PET-OMAD-S+D3(BJ) (machine-learned potential) gives CsRbCaH4 (space group I4mm) an E_form of -0.42 eV per atom.
vdW-DF2 predicts that InZrCu4 (space group F-43m, No. 216) (remark: doubtful: it includes the strain energy of another functional's geometry) has an E_form of 0.02 eV per atom.
vdW-DF3-opt2 gives CsSrInI6 (space group P312, No. 149) (remark: doubtful: it relaxed to a cell whose proportions differ from the given one's by over 8%) an E_form of -1.42 eV per atom.
r²SCAN gives Pd7In (space group I4/mmm, No. 139) an E_form of -0.26 eV per atom.
GGA-PBEsol predicts that WTiZrSnS8 (space group P-1, No. 2) has an E_form of -0.95 eV per atom.
LAK gives ordered Cd0.5Hg0.5Sn0.5Ge0.5As2 (space group I-4, No. 82) (remark: doubtful: it includes the strain energy of another functional's geometry) an E_form of 0.00 eV per atom.
DFT-LDA predicts that Pt4Pd3Si (space group I4/mmm, No. 139) (remark: doubtful: it includes the strain energy of another functional's geometry) has an E_form of -0.24 eV per atom.
HSE gives RbC (space group Immm, No. 71) an E_form of 0.27 eV per atom.
r2SCAN+SOC gives Mg2Cd3S4Se (space group R3m) an E_form of -1.13 eV per atom.
GGA-PBEsol predicts that Lu2BiAsO8 (space group C2) has an E_form of -2.21 eV per atom.
PBEsol+D3(BJ) predicts that LaFClI (space group R3m, No. 160) has an E_form of -2.99 eV per atom.
r2SCAN+SOC gives Al4B2As3Sb3 (space group P3m1, No. 156) an E_form of 0.08 eV per atom.
HSE gives SrNi2As2 (space group I4/mmm, No. 139) (remark: doubtful: it relaxed to a cell whose proportions differ from the given one's by over 8%) an E_form of -0.72 eV per atom.
DFT-LDA predicts that CuZn2BS4 (space group I-4, No. 82) has an E_form of -0.73 eV per atom.
WC gives Cu2YGaSe4 (space group I-42m, No. 121) (remark: doubtful: it includes the strain energy of another functional's geometry) an E_form of -0.72 eV per atom.
LAK predicts that Be2Cd3Se5 (space group R3m, No. 160) (remark: doubtful: it includes the strain energy of another functional's geometry) has an E_form of -0.70 eV per atom.